Computed values

crystal; case; method; remark; transition level above valence band of 4H-SiC (+1/0) [eV]; transition level below conduction band of 4H-SiC (+1/0) [eV]; transition level above valence band of amorphous SiO2 (+1/0) [eV]; transition level below conduction band of amorphous SiO2 (+1/0) [eV]
interstitial C near the SiO2/4H-SiC interfaces on both polar faces (model 3); interface 1, 4H-SiC(0001) (Si face) against a-SiO2, site 4.9 Å into the SiO2, nearest neighbours 1 O + 1 Si for charge +2 and 1 O + 2 Si for charge -1; HSE06; "one site in one model; a metastable level; includes a wider rearrangement of the stack; this method missed its lab check"; 0.09; 3.04; 2.75; 4.72